Calculated properties

Calculations on Pd₅Sn (space group C2/m, no. 12) with hybrid DFT (HSE06) (remark: without LO-TO splitting) yield a highest Γ-point phonon frequency of 213 cm^-1.
Calculations on Mg₂CdZnO₄ (space group P4̄m2, no. 115) (uniaxial [001] strain of +0.5%) with DFT (PBEsol) yield a strain energy of -0.070 meV atom⁻¹ and a σ_uniaxial (tensile > 0) of 0.230 GPa.